Simulation summary

LaNdO$_{3}$ (P3m1) | rSCAN | highest spin moment of any atom: 2.648 μ_B
Ge2S2SeTe (P3m1) | r2SCAN+rVV10 | near-Fermi-level density of states (DOS, window half-width ≈ 0.2 eV): 0.381 states/eV per atom
Pt$_{3}$Se$_{8}$Zr (P2/m) | PBE+D3(BJ) | near-Fermi-level density of states (DOS, window half-width ≈ 0.4 eV): 0.261 states/eV per atom
As$_{2}$Cl$_{2}$VW (P-6m2), at 2 GPa | vdW-DF-cx | near-Fermi-level density of states (DOS, window half-width ≈ 0.2 eV): 0.605 states/eV per atom
Hf$_{2}$S$_{6}$Zr (C2/m), -4.5% biaxial strain in the (001) plane | PBE+D3(BJ) | elastic strain energy: 31.50 meV atom⁻¹ | ⟨σ$_{∥}$⟩ (tension positive): -5.559 GPa
CuAu-I ordered InGaAs2 (P-4m2) | MACE-MPA-0 (machine-learned potential) | V/N: 26.8 Å³/atom
O$_{2}$Ti (Pnma), +1.5% shear strain between [100] and [010] | DFT (PBEsol) (remark: doubtful) | electron effective mass: 2.11 m₀; vs experimental value: unstrained O2Ti (anatase, I41/amd): electron mass = 1 m_e (approximate)
Hf$_{3}$N$_{8}$Si$_{3}$ (Imm2), at 16 GPa | GLLB-SC (remark: doubtful) | hole conductivity effective mass (directional harmonic mean): 2.640 m₀
GeO$_{6}$Si$_{2}$ (C222), +0.5% uniaxial strain along [100] | DFT (r2SCAN) | V/N: 14.5 Å³/atom
CoGeNiSi (Pm), +6.75% shear strain between [001] and [010] | PET-OMat-S (machine-learned potential) | elastic strain energy: 15.81 meV atom⁻¹ | shearing stress: 5.922 GPa
S$_{3}$SeSn$_{2}$, two-dimensional (2D) nanosheet, +3% biaxial strain in its plane | PET-OMat-S (machine-learned potential) | elastic strain energy: 16.75 meV atom⁻¹ | mean in-plane stress (σ$_{xx}$ + σ$_{yy}$)/2 (negative in compression): 2.073 N/m
CeC3O6H3 (R3m), +2% biaxial strain in the (0001) plane, other dimensions held | DFT (r2SCAN) | near-Fermi-level density of states (DOS, window half-width ≈ 0.4 eV): 0.220 states/eV per atom | spin polarisation in the vicinity of the Fermi level: 100 % | highest spin moment of any atom: 0.969 μ_B